| Formula | Space group | Functional | Result |
|---|---|---|---|
| Pu$_{3}$CaK$_{4}$O$_{12}$ | Im$\bar{3}$m | r2SCAN+U | Pu–O nearest-neighbor distance 1.92 Å; Ca–O nearest-neighbor distance 2.34 Å; K–O nearest-neighbor distance 3.01 Å |
| SnGaAu$_{4}$Sb$_{2}$ | I4/mmm | DFT (r2SCAN) | interband contribution to ε$_{2}$ at 3 eV 6.8; interband contribution to ε$_{2}$ at 5 eV 3.2 |
| ZnLaTlTe3 | Cmcm | r2SCAN+rVV10 | mean atoms-in-molecules (AIM) basin volume for Tl 31.9 Å^3; mean atoms-in-molecules (AIM) basin volume for La 23.1 Å^3; mean atoms-in-molecules (AIM) basin volume for Zn 16.7 Å^3; mean atoms-in-molecules (AIM) basin volume for Te 43.6 Å^3 |
| CdAgRb$_{2}$F$_{6}$ | I4/mmm | DFT (r2SCAN) | electric field gradient V$_{zz}$ at Cd -8.06 ×10²¹ V/m²; asymmetry parameter η of the Cd EFG tensor 0.00 |
| TiCd | P4/nmm | DFT (r2SCAN) | reflection dip wavelength λ$_{dip}$ 440 nm; dip reflectance 52 % |
| Nb$_{12}$TaSb$_{3}$ | Pmmm | DFT (r2SCAN) | G 86.3 GPa; E-modulus 223 GPa; Poisson's ratio 0.29; mass per unit volume 9.36 g/cm^3; bulk modulus of elasticity 179 GPa; universal anisotropic index 0.14 |
| NiCo$_{2}$FeN | P4/mmm | DFT (r2SCAN) | electric field gradient V$_{zz}$ at Fe -6.72 ×10²¹ V/m²; asymmetry parameter η of the Fe EFG tensor 0.00; electric field gradient V$_{zz}$ at Co 3.31 ×10²¹ V/m²; asymmetry parameter η of the Co EFG tensor 0.56; Co NQCC (absolute value) 33.6 MHz; highest NQR transition frequency for Co 6.97 MHz |
| Co$_{3}$CrV$_{2}$ | Cmmm | DFT (r2SCAN) | Drude plasma frequency 2.57 eV; RMS Fermi velocity 1.73 ×10⁵ m/s; λ × ρ$_{0}$ 15.1 ×10⁻¹⁶ Ω m²; smallest principal plasma frequency 2.11 eV; largest intraband plasma frequency 2.96 eV; product of bulk resistivity and mean free path (ρ$_{0λ}$) along the optimal axis 11.1 ×10⁻¹⁶ Ω m² |